Computed values

PBEsol run on AlInCr2O8 (P-3m1, #164) finished: hole effective mass (harmonic mean over directions) = 1.427 m0, G_VRH = 18.35 GPa, modulus of elasticity (Hill average) = 48.85 GPa, elastic tensor component C11 = 119.8 GPa, elastic tensor component C12 = 93.24 GPa
HSE06 run on C3H6MoN2O6 (P21/m, #11), under 1.5 GPa (remark: doubtful) finished: hole effective mass (harmonic mean over directions) = 4.197 m0
r2SCAN run on Rb3NbSe2Te2 (Fmm2) finished: hole effective mass (harmonic mean over directions) = 0.998 m0
PBEsol run on SrNiSb2O6 (R3) (remark: doubtful) finished: hole effective mass (harmonic mean over directions) = 3.893 m0
HSE06 run on C10H14N4NiO10 (P-1, #2) (remark: doubtful) finished: hole effective mass (harmonic mean over directions) = 3.705 m0
GLLB-SC run on Al2SeS, freestanding sheet, at the lattice parameters of Ga2SeS finished: hole effective mass (harmonic mean over directions) = 2.950 m0
r2SCAN run on Sr2CoZnO2Se2 (P3m1) finished: hole effective mass (harmonic mean over directions) = 0.512 m0, largest on-site spin moment = 2.475 μ_B
PBEsol run on Ag2CuPS4 (Ama2, #40) (remark: doubtful) finished: hole effective mass (harmonic mean over directions) = 0.628 m0
r2SCAN run on SiO2 (P6322), -1% uniaxial strain along [1-100] (remark: doubtful) finished: hole effective mass (harmonic mean over directions) = 1.682 m0
r2SCAN run on Ca2AuP (R3m, #160) (remark: doubtful) finished: hole effective mass (harmonic mean over directions) = 1.154 m0
PBEsol run on BaLa2MgS5 (I4/mcm, #140), under uniaxial strain of +1% in the [110] direction finished: hole effective mass (harmonic mean over directions) = 0.688 m0, strain energy = 0.613 meV per atom, axial stress under uniaxial loading (tensile positive) = 0.858 GPa
mBJ run on Li8SnGeO8 (Amm2, #38), [010], [001] shear strain component = +3% finished: hole effective mass (harmonic mean over directions) = 1.978 m0
r2SCAN run on NaAgF2 (Pmma, #51) finished: hole effective mass (harmonic mean over directions) = 2.039 m0
rVV10 run on C2H6Cd (P21/c, #14) (remark: doubtful) finished: hole effective mass (harmonic mean over directions) = 1.744 m0
SCAN+rVV10 run on Cd2Be2SeTe3 (P3m1, #156) finished: hole effective mass (harmonic mean over directions) = 0.306 m0
PBEsol run on Bi2TeO6 (Aea2, #41), biaxial ε∥ = +0.75%, (001) plane finished: hole effective mass (harmonic mean over directions) = 2.804 m0, strain energy = 0.799 meV per atom, ⟨σ∥⟩ (tension positive) = 1.604 GPa